Calculated properties

Compound	Space group	Theory	Formation energy [eV per atom]
Cs2AuCl	Cmcm, no. 63	r²SCAN	-1.30